DFT results

Calculations on LiTaB3 (space group R-3m) with r²SCAN+rVV10 yield a V/N of 10 Å3/atom.
Calculations on the (001) AlTi6O3 surface (space group I4mm) with r2SCAN yield a surface energy per unit area of 0.7 J/m².